Computed values

At the r2SCAN+rVV10 level, Rb3SbH2 (#2) shows a conduction-band effective mass of 0.43 m_e. According to r2SCAN+rVV10, BaAg2SnTe3S (#1) has a conduction-band effective mass of 0.37 m_e. According to r2SCAN+rVV10, CdNpO2(TeO3)2 (#12) has a conduction-band effective mass of 4.50 m_e. According to r2SCAN+U, Ca5Co2Sc2O12 (C2) has a conduction-band effective mass of 8.30 m_e. At the r2SCAN+U level, CoSi(BO3)2 (#148) shows a conduction-band effective mass of 25.00 m_e. According to r2SCAN+U+rVV10, CsNiCoCl6 (P312) has a conduction-band effective mass of 21.00 m_e. According to r2SCAN+rVV10, SrSn2Te3 (#26) has a conduction-band effective mass of 0.27 m_e. According to r2SCAN+U+rVV10, CsBiCo2Cl8 (R-3) has a conduction-band effective mass of 13.00 m_e. At the r2SCAN+rVV10 level, RbCrP2Se7 (C2) shows a conduction-band effective mass of 1.40 m_e. At the r2SCAN level, InAl2CrS6 (#15) shows a conduction-band effective mass of 2.20 m_e. According to r2SCAN+rVV10, K2NaScBr6 (#14) has a conduction-band effective mass of 12.00 m_e. According to r2SCAN+rVV10, Rb3Ce2NpS6 (#12) has a conduction-band effective mass of 0.80 m_e.